First-principles data

Ti in the symmetric tilt Σ3(112)/[1-10] GB of fcc Ir, substituting for Ir 0.5 Å from the boundary plane, one solute atom per 0.72 nm² by DFT (r2SCAN) (remark: this method missed its lab check) -> energy change on moving the solute from a substitutional site in bulk Ir to the segregation site 0.36 eV
Ru at the Ir(111)/β-Si₃N₄(0001) coincidence interface, one solute atom per 1.60 nm², matched at 25:3 surface cells, rotated by 30°, Si3N4 strained by 3.2% and 3.2% by DFT (r2SCAN) (remark: not checked against measurements; an idealized interface, with no sites tried inside the Si3N4) -> min E_seg vs. substitutional solute in bulk Ir (E_seg < 0: segregation favored) -0.07 eV
Mg at the coincidence interface between Ir(111) and bcc Ta(110), one solute atom per 0.77 nm², matched at 6:5 surface cells, rotated by 19.5°, Ta strained by 0.8% and -1.3% by DFT (PBEsol) (remark: not checked against measurements; an idealized interface, with no sites tried inside the Ta) -> min E_seg vs. substitutional solute in bulk Ir (E_seg < 0: segregation favored) -0.12 eV
ruthenium at the coincidence-lattice interface between Ir(111) and the N-terminated (000-1) face of wurtzite-structure AlN, one solute atom per 0.77 nm², matched at 4:3 surface cells, rotated by 30°, AlN strained by 1% and 1% by DFT (r2SCAN) (remark: not checked against measurements; an idealized interface, with no sites tried inside the AlN) -> min E_seg vs. substitutional solute in bulk Ir (E_seg < 0: segregation favored) 0.05 eV
W at the Ir(111)/TaN(0001) coincidence interface with Ta-terminated WC-type TaN, one solute atom per 1.02 nm², matched at 16:13 surface cells, rotated by 13.9°, TaN strained by 2.7% and 2.7% by DFT (PBEsol) (remark: not checked against measurements; an idealized interface, with no sites tried inside the TaN) -> min E_seg vs. substitutional solute in bulk Ir (E_seg < 0: segregation favored) 0.13 eV
silicon at the coincidence-lattice interface of iridium (111) with the aluminum-terminated (0001) face of α-phase Al₂O₃, one solute atom per 0.77 nm², matched at 3:1 surface cells, rotated by 30°, Al2O3 strained by -1.1% and -1.1% by RPBE (remark: not checked against measurements; an idealized interface, with no sites tried inside the Al2O3; the cell's two interfaces act on each other across the thin layer) -> min E_seg vs. substitutional solute in bulk Ir (E_seg < 0: segregation favored) -1.58 eV
germanium at the coincidence-lattice interface of iridium (111) with the oxygen-terminated (0001) face of α-quartz SiO₂, substituting on the most compressed Ir site, one solute atom per 0.83 nm², matched at 13:4 surface cells, rotated by 13.9°, SiO2 strained by -0.4% and -0.4% by DFT (r2SCAN) (remark: not checked against measurements; an idealized interface, with no sites tried inside the SiO2; the partner has distorted; may depend strongly on the coverage) -> energy change on moving the solute from a substitutional site in bulk Ir to the segregation site -1.17 eV